Simulation summary

amorphous InGaZnO4 quenched at 270 K/ps, In atom (neighbours O at 2.03, 2.18, 2.19, 2.20, 2.23 and 2.28 Å; nearest metal Ga at 3.11 Å; 4.41 Å from the defect) at an O vacancy holding one H (charge 0; as H on metal; the missing O was bonded to 2 In and 1 Ga; nearest metals In at 2.0 Å, Zn at 2.2 Å, Zn at 2.6 Å, Zn at 2.7 Å and Ga at 2.9 Å) by HSE06 on r²SCAN geometries (remark: a learned potential made the glass; it may ionize in a larger cell) => Ns↑ − Ns↓ in the atom's PAW sphere 0.004 electrons, p-projected spin density integrated over the atomic PAW sphere 0.002 electrons, atomic d spin population ρd within the PAW radius 0.001 electrons